{"formula": "oxygen vacancy (V_O) close to the interface between amorphous HfO2 and amorphous Al2O3", "case": "1.9 Å from interface 2 in a-Al2O3, coordinated by 3 Al and 1 Hf", "xc": "TASK", "remark": "one site in one model; a metastable level in HSE06; not converged with the cell's size; the same calculation in HSE06 missed its lab check", "transition level above valence band of amorphous HfO2 (+1/0) [eV]": 2.77}
{"formula": "Ti_Hf near the a-HfO2/a-SiO2 interface", "case": "7-coordinated site (all O) in amorphous HfO2, 0.4 Å away from interface 2", "xc": "HISS", "remark": "one site in one model; a metastable level in HSE06; not converged with the cell's size; the same calculation in HSE06 missed its lab check", "transition level above valence band of amorphous HfO2 (-1/-2) [eV]": 5.18}